Computed values

Task: estimate the optB88-vdW//rev-vdW-DF2 result for isomerization of the cyclic adsorbate cyclo[CCCH2CHCCCHCH]* to ring-opened CCH2CHCCCHCHC* on Ir(100) (remark: the same calculation in rev-vdW-DF2 missed its lab check).
Answer: E_a from the adsorbed reactant 1.19 eV

Q: What does r2SCAN on HSE06 geometries give for Pt on Si's site next to interstitial Na in diamond cubic Si (space group Fd-3m) (charge 0, spin 1/2, about C1 symmetry, nucleus: Si with 1 Pt at 2.33 Å and 3 Si at 2.33 to 2.38 Å, 2.33 Å from the atom with the most spin) (remark: the ground state is unsure)?
A: The local spin population from Voronoi analysis is 0.142 electrons.

Task: estimate the r2SCAN on r2SCAN+rVV10 geometries result for a C atom (in C6H17HfN2O; bonded to 2 H, N and C; 2.5 Å above the adsorbate-free surface's top heavy atom) of the adsorbed product of the step O-Hf(NEtMe)3* + H2O → O-Hf(NEtMe)2(OH)* + HNEtMe (earlier: Hf(NEtMe)4 binds at O-H and loses NEtMe as HNEtMe) on amorphous HfO2 with 6.7 OH per nm² (coverage 0.84 per nm²) (remark: one small patch, and a learned potential made the glass; the product may have lower forms).
Answer: ground-state Bader charge of C 0.35 e, Bader charge of C with the core hole (hole charge included) -0.73 e and change in adsorbate Bader electron population from the ground state to the core-hole state (overestimates electron transfer) 0.12

Task: estimate the DFT-PBEsol result for the band of the antisymmetric Hf-N stretch of N bonded to two C and Hf (mixed with the rock of CH3 bonded to N; symmetric N-C stretch of CH3 bonded to N; one mode per cell) at the reacting site after the step O-H* + HfCp(NMe2)3 → O-Hf(NMe2)3* + CpH on alpha-cristobalite SiO2 (101) surface carrying 4.9 × 10¹⁴ single silanols/cm² (slab model with a cell area of 1.6 nm²) (remark: not checked against measurements; the product may have lower forms; rough, from few k-points).
Answer: total in-plane IR intensity per cell (both components added) 43 km/mol

Q: What does ωB97M-V//ωB97X-D3(BJ) give for the gas-phase oxidative addition RhCl(CO) + PH3 → RhH(PH2)Cl(CO) (remark: this method missed its lab check on transition metals' reaction enthalpies)?
A: The reaction enthalpy ΔH_r (298 K) is -121.9 kJ/mol, the ΔG_rxn (100 °C, 1 bar) is -68.9 kJ/mol, the ΔG_rxn (200 °C, 1 bar) is -55.0 kJ/mol, the ΔG_rxn (300 °C, 1 bar) is -41.3 kJ/mol and the ΔG_rxn (400 °C, 1 bar) is -27.8 kJ/mol.

Task: estimate the RPBE result for ZrN (space group Fm-3m) (under a constant hydrostatic pressure of 8 GPa, in tension along [111], other stresses relaxed, stress and strain counted from the hydrostatic state) (remark: past the first instability in r2SCAN).
Answer: true stress in tension at 37.5% strain 91.3 GPa, true stress in tension at 40% strain 92.8 GPa, true stress in tension at 42.5% strain 93.3 GPa, true stress in tension at 45% strain 92.5 GPa and true stress in tension at 47.5% strain 90.4 GPa

Task: estimate the PBE0-D3(BJ)//ωB97X-D3(BJ) result for the gas-phase reaction Ga(CH3)3 + HBr → Ga(CH3)2Br + CH4.
Answer: reaction enthalpy ΔH_r (298 K) -162.8 kJ/mol

Q: What does harmonic transition-state theory on r2SCAN+rVV10//rev-vdW-DF2 give for H2O* + O* → 2 OH* over the (211) face of Rh at an initial O coverage of 7.5 nm⁻² (periodic surface cell of 1.07 square nanometres) (remark: the same calculation in rev-vdW-DF2 missed its lab check on clean surfaces' barriers; the layer rearranges into a higher form than its reference, and a lower one may exist; the slab's lower magnetic state isn't used)?
A: The lg(k_f/s⁻¹) at 200 °C, site-normalised, unit coverages is 11.4, the lg(k_f/s⁻¹) at 300 °C, site-normalised, unit coverages is 11.5, the lg(k_f/s⁻¹) at 400 °C, site-normalised, unit coverages is 11.6 and the lg(k_rev/s⁻¹) at 300 °C, site-normalised, unit coverages is 4.8.

Task: estimate the LAK on r2SCAN geometries result for an H atom (neighbours Zn at 1.65 Å (which has 2 O), Zn at 1.73 Å (3 O); nearest O at 2.56 and 2.79 Å) at an O vacancy holding one H (charge 0; as H on metal; the missing O was bonded to 1 Ga and 2 Zn; nearest metals Zn at 1.6 Å, Ga at 1.9 Å, Zn at 1.9 Å, Zn at 3.1 Å and Zn at 3.5 Å) in amorphous oxide of Ga and Zn in the atomic ratio 1:5 (remark: a learned potential made the glass; it may ionize in a larger cell; this form is never the stable one in HSE06).
Answer: spin-up minus spin-down s-electron count in the atomic PAW sphere 0.032 electrons

Q: What does ωB97M-V/C-PCM//B3LYP-D4 give for cleavage of Si-C in SiF3-CH2NH2(aq) under acid hydrolysis by H3O⁺, cluster model of an as-deposited or plasma-exposed low-k dielectric film (explicit solvation by 3 further H2O, 1 mol dm⁻³ etchant, by an associative mechanism) (remark: this method missed its lab check)?
A: The largest free energy barrier at 25 °C measured from the reactants or any preceding on- or off-pathway minimum is 127.3 kJ/mol and the log10 of the reaction rate per bond in 1/s from the Eyring equation at 25 °C with 1 M etchant is -9.5.

Q: What does harmonic transition-state theory on r2SCAN+rVV10//rev-vdW-DF2 give for the reaction MoOF4* → MoF4* + O* on Mo(110) precovered with 10.7 H per nm² (1.12 nm² cell) (remark: the same calculation in rev-vdW-DF2 missed its lab check on clean surfaces' barriers; may be too fast, as any rise to the separated fragments isn't counted)?
A: The decadic logarithm of the forward rate coefficient in s⁻¹ at 200 °C is 11.0, the decadic logarithm of the forward rate coefficient in s⁻¹ at 300 °C is 11.3, the decadic logarithm of the forward rate coefficient in s⁻¹ at 400 °C is 11.6 and the log10 of the unblocked reaction probability per gas-surface encounter at 300 °C (no blocking by the layer) is 0.0.

Task: estimate the DFT-r2SCAN result for a beryllium atom occupying a phosphorus lattice site in MoP (space group No. 187).
Answer: Be Bader charge 1.16 e, Be site moment, m(Be) 0 Bohr magnetons, V_rel -3.3 Å^3, d_min(Be-Mo) 2.46 angstrom and d_min(Be-P) 3.15 angstrom

Q: What does RPBE//rev-vdW-DF2 give for HN(CH3)2* → N(CH3)2* + H* on the Al-terminated Ni2Al3(10-11) surface (remark: not checked against measurements)?
A: The reaction energy E_rxn, non-interacting separate adsorbates is -0.59 eV.

Task: estimate the DD-PBE0 on HSE06 geometries result for a tin atom occupying a gallium lattice site adjacent to a lithium atom occupying a gallium lattice site in wurtzite GaN (charge 0, spin 1/2, about C1 symmetry, nucleus: Sn with 4 N at 2.00 to 2.08 Å, part of the defect, 4.67 Å from the atom with the most spin).
Answer: local spin population from Voronoi analysis 0.000 electrons

Q: What does DFT-r2SCAN give for the zinc vacancy adjacent to an aluminum atom occupying a zinc lattice site in sphalerite (SZn) (charge -1, atom: Al with 4 S at 2.21 to 2.30 Å, part of the defect)?
A: The ground-state Bader charge of Al is 2.28 e.

Q: What does DFT-r2SCAN give for N diffusion along the Σ9 (221)[1-10] symmetric tilt grain boundary in fcc Cu (remark: this method missed its lab check)?
A: The nitrogen interstitial migration energy in the [1-10] direction is 0.27 eV and the nitrogen interstitial migration energy in the [11-4] direction is 1.03 eV.

Q: What does RPBE//rev-vdW-DF2 give for the reaction Mo(OH)Cl4* → MoCl4* + OH* on Si-terminated Mo5Si3(110)?
A: The E_a from the adsorbed reactant is 0.19 eV.

Task: estimate the HSE06 on r2SCAN geometries result for an In atom (bonded to 6 O; 3.84 Å from the defect) at interstitial H (charge +1; as a hydroxyl; nearest metals Ga at 2.4 Å, Zn at 2.5 Å, Ga at 3.2 Å, Ga at 3.3 Å and In at 3.4 Å) in amorphous InGaZnO4 quenched at 270 K/ps (remark: such values missed their lab check, which had only other elements; a learned potential made the glass).
Answer: QCC C_Q for In-115 -187 MHz

Q: What does rev-vdW-DF2 give for SiHCl3 adsorbed on Ni-terminated δ-Ni2Si(100) (axes b < a < c) precovered with 2.9 CH2CHCH2 per nm² (1.05 nm² cell) (remark: the layer rearranges into a higher form than its reference, and a lower one may exist; a pose with a barely broken bond is lower; an adsorbed state may be short-lived)?
A: The minimum bond length from adsorbed-species chlorine to surface nickel is 2.30 angstrom, the minimum bond length from adsorbed-species silicon to surface nickel is 2.17 angstrom, the minimum bond length from adsorbed-species hydrogen to surface nickel is 1.50 angstrom, the d_max(Cl-Si) within the adsorbate is 2.23 angstrom and the Si-H bond length of the adsorbed species is 1.86 angstrom.

Task: estimate the rev-vdW-DF2 result for the cleavage of CF2CCHCCF* into CCCHCCF2* and F* on the Al/Cu-terminated (101) surface of θ-phase CuAl2 (remark: not checked against measurements).
Answer: reaction energy E_rxn, non-interacting separate adsorbates -1.81 eV

Q: What does r2SCAN on r2SCAN+rVV10 geometries give for N substituting for O at the 180° domain wall on (010) in ferroelectric orthorhombic (Pca2_1) HfO2 (with the tetragonal pattern reversed and the polar layers in register, which is locally Pbca, at -2% biaxial strain across the polar axis, charge -1, defect at (0.25, 0.75, 0.25) of the non-polar parent's cell, 3-fold O site, one defect per 52 Å² of wall, wall moving with oxygen crossing the cation plane) (remark: not checked against measurements; uncorrected for its images' field, which can attract the wall)?
A: The domain-wall step barrier through the defect, easier direction is 0.757 eV, the ΔE‡ of the domain-wall step through the defect, harder direction is 0.793 eV, the overall DW propagation barrier across the defect site (easier direction) is 0.797 eV and the largest overall uphill energy for the domain wall to get past the defect, harder of the two directions is 0.829 eV.

Task: estimate the PBE0-D3(BJ)/SMD//B3LYP-D4 result for HF2⁻-induced splitting of SiF3-OSi(OH)3 (SiO2 model cluster) at its Si–O bond under aqueous conditions (explicit solvation by 4 further H2O, 1 mol dm⁻³ etchant, by an associative mechanism) (remark: this method missed its lab check).
Answer: Gibbs energy of activation at 25 °C taken as the largest increase from the reactants or any preceding minimum 28.0 kJ/mol and log10 of the reaction rate per bond in 1/s from the Eyring equation at 25 °C with 1 M etchant 7.9

Task: estimate the optB86b-vdW on r2SCAN geometries result for vacancy-assisted hafnium migration in NNb (space group No. 187) (substituting for Nb, as a complex with a vacant Nb site) (remark: not checked against measurements).
Answer: solute–vacancy binding energy (positive = attractive) 0.31 eV

Q: What does LAK with a full core hole on r2SCAN geometries give for an O atom (of a hydroxyl; neighbours Zn at 2.00 Å (which has 4 O), Zn at 2.04 Å (4 O), In at 2.46 Å (6 O); H at 0.995 Å; 1.0 Å from the defect) at interstitial H (charge +1; as a hydroxyl; nearest metals Zn at 2.5 Å, Zn at 2.5 Å, Zn at 2.6 Å, In at 2.7 Å and In at 3.2 Å) in amorphous In-Ga-Zn-O (In:Ga:Zn = 2:1:3) (broadening of 1 eV, energy axis shifted so the ZnO peak matches experiment) (remark: not checked against measurements; a learned potential made the glass; includes a lasting rearrangement of the glass)?
A: The oxygen K-edge photoabsorption cross section at peak 1 of 2 is 1.07 Mb and the O K-edge absorption cross section at the 2nd of 2 peaks is 1.28 Mb.

Q: What does HISS give for Ga replacing Al near the interface between an Al2O3 overlayer and cation-terminated In0.5Ga0.5As(001) (3.3 Å into the amorphous Al2O3 from interface 2, the lower cation-terminated (001) face of In0.5Ga0.5As against Al2O3, at a site bonded to 5 O, Fermi level at the VBM of In0.5Ga0.5As, against α-Ga and fcc Al) (remark: one site in one model; includes a wider rearrangement of the stack; a hybrid's energy for a metal is a doubtful reference; not checked against measurements)?
A: The defect formation energy E_f for q = 0 is 2.47 eV.

Task: estimate the rev-vdW-DF2//r2SCAN+rVV10 result for the etch step (*Ge)SiBr3 + Br(g) → *Ge• + SiBr4(g) (Br• breaking the last Si-Ge back bond, from the Si side) on Ge(111) capped by a monolayer of H, one on each topmost Ge (in-plane supercell area: 1.25 nm2) (remark: not checked against measurements; its electronic state is in doubt).
Answer: E_des of the gaseous product 0.31 eV

Task: estimate the DFT-r2SCAN result for an added fluorine atom in amorphous TiN (most stable position in a single cell, titanium neighbors at 2.06, 2.13 and 2.13 Å) (remark: a most stable site has a host atom moved to another place, and a lower one may have been missed; a learned potential made the glass).
Answer: net Bader charge of the fluorine atom -0.83 e, rough estimate of the partial volume of fluorine 2.5 Å^3 and largest displacement of any host atom (here Ti) 4.02 angstrom

Task: estimate the LAK on r2SCAN geometries result for an O atom (bonded to 3 In and 1 Zn at 1.99 to 2.26 Å) in amorphous In-Ga-Zn-O (In:Ga:Zn = 2:1:2) (pristine, quenched model 6) (remark: such values missed their lab check; a learned potential made the glass).
Answer: electric quadrupole coupling constant C_Q of the O-17 nucleus -2.21 MHz

Task: estimate the DFT-r2SCAN result for praseodymium-doped Hf0.5Zr0.5O2 in the polar Pca2_1 phase, Pr on 18.8% of cation sites with compensating V_O on 4.69% of O sites (zero pressure, one Hf13Zr13Pr6O61 SQS) (remark: not checked against measurements; the polar phase is strongly distorted).
Answer: VRH bulk modulus 188 GPa and G_VRH 84 GPa

Task: estimate the r2SCAN+rVV10 result for a freestanding (001)-oriented monoclinic ZrO2 (P21/c) thin film with a thickness of 6 cation layers (2×1 supercell, non-passivated, 2 Sc_Zr and 1 V_O in each 54 Å² cell, dopants placed in the interior (middle) layers) (remark: not checked against measurements; the doped film is only metastable).
Answer: dopant-induced mean bond-vector change of cation layer 1 (counted from each surface and averaged over both faces) 0.24 angstrom, dopant-induced mean bond-vector change of cation layer 2 (counted from each surface and averaged over both faces) 0.35 angstrom and dopant-induced mean bond-vector change of cation layer 3 (counted from each surface and averaged over both faces) 0.23 angstrom

Q: What does r2SCAN+rVV10 give for a shorted capacitor of polar (Pca21) ZrO2 (001) between Ti-ended TiN(111) electrodes (8 cation planes thick, rock-salt TiN strained to fit the film, abrupt single-domain model, polarization counted from cubic fluorite, with 1 O added for each outermost cation at its top interface, polarized toward the top interface) (remark: not checked against measurements)?
A: The P_⊥(mid-film)/P_⊥(bulk) is 104 %.

Q: What does DFT-HSE06 give for a tin atom occupying a gallium lattice site in AlGaSb2 (space group No. 115) (alloy with ordered site occupancies)?
A: The d_min(Sn–Sb), q = +1 is 2.79 angstrom and the magnitude of the Sn displacement from its lattice site for defect charge +1 is 0.01 angstrom.